Calculated properties

Within rev-vdW-DF2, the reaction Ir(EtCp)(chd)* + O* → Ir(cyclo[CH2CHCHCHCHCH])(EtCp)* + OH* on Ir(211) precovered with 7.7 O per nm² (1.82 nm² cell, chd: 1,3-cyclohexadiene) (remark: this method missed its lab check on clean surfaces' barriers; an adsorbate's ring lies on the surface, and has nearly left its metal) is found to have an activation barrier from the separately adsorbed reactants of 1.23 eV.
Within RPBE//rev-vdW-DF2, the reaction Rh(acac)(CO)2* + H* → Rh(CO)2* + Hacac* on Rh(211) precovered with 11.2 H per nm² (1.78 nm² cell, Hacac: acetylacetone (enol), acac: acetylacetonate) (remark: the barrier may be too low, as DFT didn't follow the whole path; DFT didn't follow the whole path) is found to have an activation barrier from the separately adsorbed reactants of 0.33 eV.
Within RPBE//rev-vdW-DF2, the MoF6* + Si* → MoF5* + SiF* step on Mo/Si-terminated MoSi2(110) (tetragonal phase) (remark: a lower path, on which other bonds change too, may exist; the barrier may be too low, as DFT didn't follow the whole path) is found to have an activation barrier from the separately adsorbed reactants of 0.77 eV.
Within optB88-vdW//rev-vdW-DF2, the reaction HfCpCl3* + H* → HfCl3* + CpH* on Hf/N-terminated HfN(100) (remark: the same calculation in rev-vdW-DF2 missed its lab check; the saddle is only one stage's, and another may be higher; DFT didn't follow the whole path) is found to have an activation barrier from the separately adsorbed reactants of 1.55 eV.